A15 Nb3Ir / B3LYP / enthalpy of formation -0.57 eV per atom
Sb5O7I (P21/c) / rev-vdW-DF2 / enthalpy of formation -1.29 eV per atom
K2SO4 (Pnma) / BEEF-vdW / enthalpy of formation -1.90 eV per atom; vs observed: formation enthalpy -1434 kJ/mol (298 K)
ThS (thorium monosulfide) (Fm-3m) / revTPSS / enthalpy of formation -1.94 eV per atom; vs observed: formation enthalpy -395.4 kJ/mol (298.15 K)